{"compound": "tetragonal Tl₂AuGaSe₄", "space_group": "I4/mcm, #140", "method": "r2SCAN+rVV10", "magnetic moment [Bohr magnetons per atom]": 0.00}
{"compound": "ilmenite-type sodium niobate", "method": "r2SCANh", "magnetic moment [Bohr magnetons per atom]": 0.00}
{"compound": "rhombohedral InGaF₆", "space_group": "R3̄, #148", "method": "r²SCAN", "magnetic moment [Bohr magnetons per atom]": 0.00}
{"compound": "cubic NiZrF₆", "space_group": "Fm3̄m, #225", "method": "r2SCAN+U", "magnetic moment [Bohr magnetons per atom]": 0.00}
{"compound": "monoclinic Rb₃CuCl₅", "space_group": "C2/c, #15", "method": "r2SCAN+rVV10", "remark": "the magnetic order is undecided", "magnetic moment [Bohr magnetons per atom]": 0.11}
{"compound": "Na2SiSe3", "space_group": "P-1", "method": "r²SCAN", "magnetic moment [Bohr magnetons per atom]": 0.00}
{"compound": "tetragonal Ti₂H₅", "space_group": "P4/mmm, #123", "method": "r²SCAN", "magnetic moment [Bohr magnetons per atom]": 0.00}
{"compound": "monoclinic KSi₂As₃", "space_group": "C2/m, #12", "method": "r²SCAN", "magnetic moment [Bohr magnetons per atom]": 0.00}
{"compound": "rhombohedral CdMnO₃", "space_group": "R3̄, #148", "method": "r2SCAN+U", "magnetic moment [Bohr magnetons per atom]": 0.60}
{"compound": "orthorhombic CaMn₂PtO₆", "space_group": "Cmmm, #65", "method": "r2SCAN+U", "remark": "the magnetic order is undecided", "magnetic moment [Bohr magnetons per atom]": 0.61}
{"compound": "hexagonal TaNiB", "space_group": "P6̄2m, #189", "method": "GGA-PBE", "magnetic moment [Bohr magnetons per atom]": 0.00}
{"compound": "monoclinic KNaMn₂O₄", "space_group": "Pm, #6", "method": "r2SCAN+U", "magnetic moment [Bohr magnetons per atom]": 0.00}
{"compound": "CaGeN", "space_group": "P4/nmm", "method": "r²SCAN", "magnetic moment [Bohr magnetons per atom]": 0.00}
{"compound": "Ba2Fe2OTe2F2", "space_group": "I4/mmm", "method": "r²SCAN", "magnetic moment [Bohr magnetons per atom]": 0.00}
{"compound": "orthorhombic tripotassium phosphate", "space_group": "Pmn2₁, #31", "method": "GGA-PBE", "magnetic moment [Bohr magnetons per atom]": 0.00}
{"compound": "CsK2Sb", "space_group": "Fm-3m", "method": "r2SCAN+rVV10", "magnetic moment [Bohr magnetons per atom]": 0.00}